Calculated properties

AgIn3As2Se2 (space group P-4m2) by PET-OMAD-S (machine-learned potential) -> bulk modulus B0 52 GPa
tetragonal HgBiAlTe4 (space group I-4) by PET-OMAD-S (machine-learned potential) -> C44 3.47 GPa
trigonal PbTa4C4Sn (space group P3m1), in the GeTa4C4Sn lattice by r²SCAN -> average nearest-neighbor distance 2.143 Å, mean distance between the lead site and the 4 closest atoms 2.929 Å
HgNSe3 (space group C2/m) by LDA -> heat of formation 0.36 eV atom⁻¹
hexagonal LaIr3GeSi (space group P6_3/mmc) by GGA-PBEsol -> electronic density of states near the Fermi level (within about 0.4 eV) 0.291 states/eV per atom, ΔE vs. P6/mmm order 15.31 meV/atom
monoclinic Ga2AlAs2Sb (space group Cm) by HSE -> calculated Eg^dir 1.151 eV
orthorhombic As3AlB2N6 (space group Amm2) by r²SCAN -> electronic density of states near the Fermi level (within about 0.4 eV) 0.234 states/eV per atom
monoclinic Na2ZnO2 (space group P2_1/c) by HSE -> calculated band gap Eg 2.94 eV
orthorhombic Ga6P5As (space group C222) by LDA -> V/N 20.1 Å³/atom
Sr2GeVO6 (space group P-3m1) by GGA-PBEsol -> heat of formation -2.39 eV atom⁻¹
cubic KLaZr2O6 (space group Fm-3m) by r²SCAN (remark: doubtful: it includes the strain energy of another functional's geometry) -> energy relative to the Pmma phase 128.7 meV/atom
rutile cobaltous fluoride, under biaxial strain of -3.6% in the (001) plane by PET-OMat-S (machine-learned potential) -> strain energy 14.11 meV/atom, half-trace of the in-plane stress tensor (compression negative) -5.395 GPa
Bi2InSbS6, two-dimensional (2D) nanosheet by GGA-PBEsol (remark: doubtful) -> EA 4.88 eV
WMoSeSTe2 (space group P3m1), +1.6% uniaxial strain along [11-20], other dimensions held by rev-vdW-DF2 -> electron effective mass m* 0.87 m_0
trigonal MoZrCrN3 (space group P3m1) by r²SCAN (remark: not the ground state) -> electronic density of states near the Fermi level (within about 0.4 eV) 0.372 states/eV per atom, max. atomic spin moment ms 2.410 Bohr magnetons
orthorhombic ordered Sn0.5Ge0.5O2 (space group Cmmm), under biaxial strain of +1% in the (001) plane by HSE06@PBE -> calculated band gap Eg 2.25 eV
Li2H2SbCl (space group Pm), at 2.5 GPa by GGA-PBEsol -> V/N 14.8 Å³/atom
monoclinic RuNi3GeSi3 (space group Pm) by PET-OMat-S (machine-learned potential) -> heat of formation -0.45 eV atom⁻¹
PbPS3, two-dimensional (2D) nanosheet by optB86b-vdW -> directionally averaged hole effective mass (harmonic mean) 4.913 m_0
orthorhombic Ag3Cu3Sn2 (space group Pmm2), under biaxial strain of -0.75% in the (100) plane by GGA-PBEsol -> electronic density of states near the Fermi level (within about 0.2 eV) 0.254 states/eV per atom, half-trace of the in-plane stress tensor (compression negative) -1.115 GPa
orthorhombic La2NiO4 (space group Fmmm), +1.5% shear deformation between [110] and [001] by r²SCAN -> max. atomic spin moment ms 1.505 Bohr magnetons [observed: unstrained La2NiO4 (phase not stated): ordered moment 1.68 μB (for Ni, neutron diffraction)]
monoclinic HfZrN (space group Pm) by r²SCAN -> electronic density of states near the Fermi level (within about 0.4 eV) 0.412 states/eV per atom
trigonal ordered Sb2Se0.5S0.5 (space group P3m1) by LDA -> V/N 26.2 Å³/atom
Ce4MnFe3Si4 (space group P-4m2) by GGA-PBEsol -> electronic density of states near the Fermi level (within about 0.4 eV) 1.760 states/eV per atom